DFT results

Calculations on ordered InTe$_{0.375}$Se$_{0.375}$S$_{0.25}$ (P3m1) with PBE+D3(BJ) yield a volume of 30.8 Å³ per atom.
Calculations on Ti$_{3}$GeO$_{8}$ (P3m1) (under biaxial strain of -1% in the (11-20) plane) with GFN1-xTB (tight binding) (remark: doubtful: the cells may differ in a second way, such as a distortion that only some of them made, so their differences needn't come from the stated change) yield a calculated smallest direct gap of 3.187 eV.